{"compound": "subsurface interstitial F under the N-terminated ε-TaN(101̄1) surface", "system": "most favorable subsurface site in the 2.15–4.3 Å depth range for the most weakly adsorbed atom at a coverage of 4.8 F atoms per nm² (4 per supercell), the rest left on the surface", "method": "rev-vdW-DF2", "largest displacement of a host atom (in the cell, from all its F atoms together) [Å]": 0.20, "strain energy of the host lattice (in the cell, from all its F atoms together) [eV]": 1.63}